Compound  Symmetry  System  Theory  Remark  Result
Cd3STe2  Imm2  -  r2SCAN  -  theoretical band gap 0.99 eV
Y$_{3}$AuZn$_{2}$AlGa$_{2}$  Amm2, no. 38  -  r2SCAN  -  mean distance from Ga to its 12 nearest neighbours 3.043 Å
TaNbCr$_{2}$Mo$_{8}$  C2/m, no. 12  -  AM05  doubtful: it includes the strain energy of another functional's geometry  energy of mixing from NbCrMo4 and TaCrMo4 in the Cmmm structure 0.003 meV/atom
WCo$_{2}$Ni  I4/mmm, no. 139  (100) slab, 7.2 Å film  PBEsol  -  density of states within about 0.2 eV of the Fermi level 1.498 states/eV per atom
infinite-layer SrCuO$_{2}$  -  In-on-Cu substitution, 1 in 8  PBEsol  doubtful: the cells may be in different spin or electronic states, so their differences needn't come from the stated change  density of states within about 0.4 eV of the Fermi level 0.159 states/eV per atom
Mg$_{3}$RhPt$_{2}$In$_{3}$  P31m, no. 157  neutral Pt antisite on the Rh site, 54-atom cell  PBEsol  -  density of states within about 0.4 eV of the Fermi level 0.428 states/eV per atom
Bi$_{3}$InS$_{6}$  Cm, no. 8  Zn-on-Bi substitution (site 3 of 3), 1 in 9  HSE06  -  theoretical gap between filled and empty levels 0.000 eV
La$_{3}$Pt$_{2}$Si$_{4}$  C2/m, no. 12  neutral Pt vacancy defect, 27-atom cell  r2SCAN  -  density of states within about 0.4 eV of the Fermi level 0.556 states/eV per atom
Li$_{4}$Fe$_{3}$CoO$_{8}$  C2/m, no. 12  neutral Li antisite on the Fe site (site 2 of 2), 32-atom cell  PBEsol  -  mean outward shift of the defect site's first shell of neighbours 0.003 Å; largest shift of a host atom 0.142 Å
AgCuIn$_{2}$Bi$_{2}$  F222, no. 22  (110) slab, 7.2 Å film  HSEsol  -  work function 4.27 eV
MgHf$_{2}$Ir$_{3}$  P4/mmm, no. 123  (110) slab, 6.7 Å film  HSE06  -  theoretical band gap 0.00 eV
NbMnRu$_{2}$  P4/mmm, no. 123  -  PBEsol  -  density of states within about 0.4 eV of the Fermi level 0.656 states/eV per atom; spin polarisation near the Fermi level 25.92 %; largest spin moment on one atom 3.296 μB